Simulation summary

Task: estimate the HSE06 on r2SCAN geometries result for an O atom (bonded to 2 In and 1 Ga; 3.72 Å from the defect) at an O vacancy (charge 0; the missing O was bonded to 4 In; nearest metals In at 1.8 Å, In at 2.0 Å, In at 2.4 Å, In at 2.7 Å and In at 3.6 Å) in a-InGaZnO (In:Ga:Zn = 4:1:1) (remark: such values missed their lab check; a learned potential made the glass; it may ionize in a larger cell).
Answer: ¹⁷O NMR quadrupolar coupling parameter C_Q 5.75 MHz

Task: estimate the DFT-r2SCAN result for an O atom (bonded to 2 In and 1 Ga at 1.83 to 2.07 Å) in amorphous phase of InGaZnO4 (3 K/ps quench) (quenched structure 6, no defects) (remark: such values missed their lab check; a learned potential made the glass).
Answer: ¹⁷O NMR quadrupolar coupling parameter C_Q 5.45 MHz and EFG tensor asymmetry 0.28

Task: estimate the LAK on r2SCAN geometries result for an O atom (bonded to 1 In and 2 Ga; 2.73 Å from the defect) at an O vacancy with one H 3.1 Å away (charge -1; as H on metal; the missing O was bonded to 3 Ga; the metals nearest to the vacant site are Ga at 1.6 Å, Ga at 2.3 Å, Ga at 2.6 Å, Ga at 3.0 Å and Zn at 3.2 Å) in a-InGaZnO (In:Ga:Zn = 1:4:1) (remark: such values missed their lab check; a learned potential made the glass; it may ionize in a larger cell; metals trap two of the electrons, and in HSE06 such forms are almost never as stable as charge +1; includes a lasting rearrangement of the glass).
Answer: ¹⁷O NMR quadrupolar coupling parameter C_Q 4.21 MHz

Q: What does DFT-r2SCAN give for an O atom (bonded to 4 In at 2.10 to 2.37 Å) in a-InGaZnO (In:Ga:Zn = 10:1:1) (quenched structure 7, no defects) (remark: such values missed their lab check; a learned potential made the glass)?
A: The ¹⁷O NMR quadrupolar coupling parameter C_Q is 2.00 MHz and the EFG tensor asymmetry is 0.35.

Q: What does HSE06 on r2SCAN geometries give for an O atom (bonded to 3 In; 3.62 Å from the defect) at interstitial H (charge +1; as a hydroxyl; nearest metals In at 2.5 Å, In at 2.6 Å, In at 2.6 Å, In at 3.0 Å and In at 3.4 Å) in non-crystalline In2O3 (remark: such values missed their lab check; a learned potential made the glass)?
A: The ¹⁷O NMR quadrupolar coupling parameter C_Q is 5.13 MHz.

Q: What does LAK on r2SCAN geometries give for an O atom (bonded to 2 In and 1 Zn; 3.94 Å from the defect) at an O vacancy (charge +2; the missing O was bonded to 2 In and 1 Ga; nearest metals In at 2.0 Å, In at 2.3 Å, Ga at 2.5 Å, In at 3.1 Å and In at 3.4 Å) in amorphous In-Ga-Zn oxide (In:Ga:Zn = 2:1:1) (remark: such values missed their lab check; a learned potential made the glass; includes a lasting rearrangement of the glass)?
A: The ¹⁷O NMR quadrupolar coupling parameter C_Q is 3.84 MHz.

Q: What does LAK on r2SCAN geometries give for an O atom (bonded to 2 Ga and 2 Zn; 3.02 Å from the defect) at interstitial H (charge +1; as a hydroxyl; nearest metals Ga at 2.4 Å, Zn at 2.4 Å, Ga at 2.9 Å, Zn at 3.0 Å and In at 3.3 Å) in amorphous In-Ga-Zn oxide (In:Ga:Zn = 2:1:2) (remark: such values missed their lab check; a learned potential made the glass)?
A: The ¹⁷O NMR quadrupolar coupling parameter C_Q is -3.47 MHz.

Q: What does DFT-r2SCAN give for an O atom (bonded to 1 In and 2 Ga at 1.87 to 2.11 Å) in a-InGaZnO (In:Ga:Zn = 1:1:2) (quenched structure 7, no defects) (remark: such values missed their lab check; a learned potential made the glass)?
A: The ¹⁷O NMR quadrupolar coupling parameter C_Q is 6.38 MHz and the EFG tensor asymmetry is 0.04.

Q: What does HSE06 on r2SCAN geometries give for an O atom (bonded to 1 In and 2 Ga at 1.81 to 2.30 Å) in amorphous In-Ga oxide (In:Ga = 1:5) (defect-free, quenched sample 3) (remark: such values missed their lab check; a learned potential made the glass)?
A: The ¹⁷O NMR quadrupolar coupling parameter C_Q is 5.86 MHz.

Task: estimate the HSE06 on r2SCAN geometries result for an O atom (bonded to 2 In and 2 Ga at 1.92 to 2.17 Å) in non-crystalline In-Ga oxide of metal composition In:Ga = 2:1 (quenched structure 4, no defects) (remark: such values missed their lab check; a learned potential made the glass).
Answer: ¹⁷O NMR quadrupolar coupling parameter C_Q -2.43 MHz

Task: estimate the DFT-r2SCAN result for an O atom (bonded to 4 In at 2.11 to 2.31 Å) in non-crystalline In-Zn oxide of metal composition In:Zn = 5:1 (quenched structure 5, no defects) (remark: such values missed their lab check; a learned potential made the glass).
Answer: ¹⁷O NMR quadrupolar coupling parameter C_Q 2.64 MHz and EFG tensor asymmetry 0.24

Q: What does LAK on r2SCAN geometries give for an O atom (bonded to 3 Ga; 3.19 Å from the defect) at an O vacancy (charge 0; the missing O was bonded to 2 Ga and 1 Zn; nearest metals Ga at 1.6 Å, Ga at 1.7 Å, Zn at 2.6 Å, Ga at 3.0 Å and Ga at 3.3 Å) in non-crystalline Ga-Zn oxide of metal composition Ga:Zn = 5:1 (remark: such values missed their lab check; a learned potential made the glass)?
A: The ¹⁷O NMR quadrupolar coupling parameter C_Q is 5.27 MHz.

Q: What does LAK on r2SCAN geometries give for an O atom (bonded to 4 In; 3.12 Å from the defect) at an O vacancy holding one H (charge +1; as H on metal; the missing O was bonded to 3 In and 1 Ga; nearest metals In at 2.1 Å, Ga at 2.2 Å, In at 2.2 Å, In at 2.5 Å and In at 3.4 Å) in non-crystalline In-Ga oxide of metal composition In:Ga = 3:1 (remark: such values missed their lab check; a learned potential made the glass)?
A: The ¹⁷O NMR quadrupolar coupling parameter C_Q is 2.28 MHz.

Task: estimate the LAK on r2SCAN geometries result for an O atom (bonded to 1 Ga and 3 Zn; 3.27 Å from the defect) at an O vacancy holding one H (charge -1; as H on metal; the missing O was bonded to 1 Ga and 2 Zn; nearest metals Ga at 1.6 Å, Zn at 1.7 Å, Zn at 2.3 Å, Zn at 3.1 Å and Zn at 3.2 Å) in a-InGaZnO (In:Ga:Zn = 1:1:4) (remark: such values missed their lab check; a learned potential made the glass; metals trap two of the electrons, and in HSE06 such forms are almost never as stable as charge +1).
Answer: ¹⁷O NMR quadrupolar coupling parameter C_Q -2.99 MHz

Task: estimate the HSE06 on r2SCAN geometries result for an O atom (bonded to 2 Ga and 2 Zn; 3.61 Å from the defect) at interstitial H (charge -1; as a hydroxyl; nearest metals Zn at 2.3 Å, Ga at 2.4 Å, Ga at 2.5 Å, Zn at 2.6 Å and Ga at 3.3 Å) in non-crystalline Ga-Zn oxide of metal composition Ga:Zn = 2:1 (remark: such values missed their lab check; a learned potential made the glass; it may ionize in a larger cell; metals trap two of the electrons).
Answer: ¹⁷O NMR quadrupolar coupling parameter C_Q 4.13 MHz

Task: estimate the HSE06 on r2SCAN geometries result for an O atom (bonded to 1 In and 3 Zn; 3.02 Å from the defect) at an O vacancy (charge 0; the missing O was bonded to 2 In and 1 Zn; nearest metals Zn at 1.6 Å, In at 1.7 Å, In at 1.8 Å, In at 3.3 Å and Zn at 3.6 Å) in amorphous In-Zn oxide (In:Zn = 1:2) (remark: such values missed their lab check; a learned potential made the glass; the sign means little, as η is near 1).
Answer: ¹⁷O NMR quadrupolar coupling parameter C_Q 2.38 MHz

Task: estimate the HSE06 on r2SCAN geometries result for an O atom (bonded to 1 In and 2 Zn at 1.88 to 2.04 Å) in amorphous In-Ga-Zn oxide (In:Ga:Zn = 2:1:3) (defect-free, quenched sample 5) (remark: such values missed their lab check; a learned potential made the glass).
Answer: ¹⁷O NMR quadrupolar coupling parameter C_Q 5.04 MHz

Task: estimate the LAK on r2SCAN geometries result for an O atom (bonded to 3 Ga; 3.99 Å from the defect) at interstitial H (charge +1; as a hydroxyl; nearest metals Ga at 2.4 Å, In at 2.6 Å, In at 2.7 Å, In at 3.0 Å and Ga at 3.1 Å) in non-crystalline In-Ga oxide of metal composition In:Ga = 1:2 (remark: such values missed their lab check; a learned potential made the glass).
Answer: ¹⁷O NMR quadrupolar coupling parameter C_Q 5.19 MHz

Q: What does LAK on r2SCAN geometries give for an O atom (bonded to 2 In and 2 Zn; 2.78 Å from the defect) at an O vacancy with one H 3.3 Å away (charge -1; as H on metal; the missing O was bonded to 3 In and 1 Zn; the metals nearest to the vacant site are In at 1.8 Å, In at 1.9 Å, In at 2.0 Å, In at 3.4 Å and In at 3.5 Å) in non-crystalline In-Zn oxide of metal composition In:Zn = 2:1 (remark: such values missed their lab check; a learned potential made the glass; metals trap two of the electrons, and in HSE06 such forms are almost never as stable as charge +1)?
A: The ¹⁷O NMR quadrupolar coupling parameter C_Q is -2.18 MHz.

Q: What does DFT-r2SCAN give for an O atom (bonded to 2 In and 1 Zn at 1.82 to 2.07 Å) in a-InGaZnO (In:Ga:Zn = 3:1:1) (quenched structure 6, no defects) (remark: such values missed their lab check; a learned potential made the glass)?
A: The ¹⁷O NMR quadrupolar coupling parameter C_Q is 4.17 MHz and the EFG tensor asymmetry is 0.53.

Q: What does LAK on r2SCAN geometries give for an O atom (neighbours Ga at 1.83 Å (which has 4 O), Zn at 2.00 Å (5 O), In at 2.38 Å (6 O), In at 2.38 Å (5 O); 2.33 Å from the defect) at an O vacancy (charge +2; the missing O was bonded to 1 In, 1 Ga and 2 Zn; nearest metals Ga at 2.3 Å, Zn at 2.3 Å, Zn at 2.5 Å, In at 2.6 Å and Zn at 3.1 Å) in a-InGaZnO (In:Ga:Zn = 3:2:1) (remark: such values missed their lab check; a learned potential made the glass; the sign means little, as η is near 1)?
A: The ¹⁷O NMR quadrupolar coupling parameter C_Q is 3.20 MHz and the EFG tensor asymmetry is 0.91.

Task: estimate the LAK on r2SCAN geometries result for an O atom (bonded to 1 In and 2 Ga; 3.60 Å from the defect) at interstitial H (charge -1; as H on metal; nearest metals In at 1.8 Å, Ga at 2.9 Å, Ga at 3.0 Å, Ga at 3.2 Å and Ga at 3.3 Å) in non-crystalline In-Ga oxide of metal composition In:Ga = 1:1 (remark: such values missed their lab check; a learned potential made the glass; usually not the lowest form at this charge).
Answer: ¹⁷O NMR quadrupolar coupling parameter C_Q 5.10 MHz

Q: What does HSE06 on r2SCAN geometries give for an O atom (bonded to 2 In and 1 Ga; 3.21 Å from the defect) at an O vacancy holding one H (charge +1; as H on metal; the missing O was bonded to 2 In and 2 Ga; nearest metals Ga at 1.9 Å, Ga at 2.2 Å, In at 2.4 Å, In at 2.4 Å and Zn at 3.5 Å) in a-InGaZnO (In:Ga:Zn = 2:3:1) (remark: such values missed their lab check; a learned potential made the glass)?
A: The ¹⁷O NMR quadrupolar coupling parameter C_Q is 3.67 MHz.

Q: What does HSE06 on r2SCAN geometries give for an O atom (bonded to 2 Ga and 1 Zn; 2.77 Å from the defect) at an O vacancy holding one H (charge -1; as H on metal; the missing O was bonded to 4 Zn; nearest metals Zn at 1.6 Å, Zn at 1.8 Å, Zn at 1.8 Å, Zn at 2.3 Å and Zn at 3.1 Å) in a-InGaZnO (In:Ga:Zn = 1:3:6) (remark: such values missed their lab check; a learned potential made the glass; metals trap two of the electrons, and in HSE06 such forms are almost never as stable as charge +1)?
A: The ¹⁷O NMR quadrupolar coupling parameter C_Q is 5.72 MHz.